First-principles data

a lone Mg adatom at a step of Ag(100) whose edge runs along a close-packed row was studied in transition-state theory on PBEsol with r2SCAN+rVV10's prefactor (remark: the same calculation in r2SCAN+rVV10 missed its lab check on barriers), where its hopping rate per path along the step edge, at its foot, at 25 °C equals 9e+07 s⁻¹, its hopping rate per path along the step edge, at its foot, at 100 °C equals 7.8e+08 s⁻¹, its hopping rate per path along the step edge, at its foot, at 250 °C equals 9.1e+09 s⁻¹ and its hopping rate per path along the step edge, at its foot, at 400 °C equals 3.5e+10 s⁻¹. Within transition-state theory on r2SCAN+rVV10 with PBEsol's prefactor, a single Pd adatom at an A step (with a square microfacet) of Rh(111) (remark: this method missed its lab check on barriers; the slab's magnetism may be an artefact) is found to have a hopping rate per path along the step edge, at its foot, at 25 °C of 14000 s⁻¹, a hopping rate per path along the step edge, at its foot, at 100 °C of 710000 s⁻¹, a hopping rate per path along the step edge, at its foot, at 250 °C of 6.1e+07 s⁻¹ and a hopping rate per path along the step edge, at its foot, at 400 °C of 7.2e+08 s⁻¹.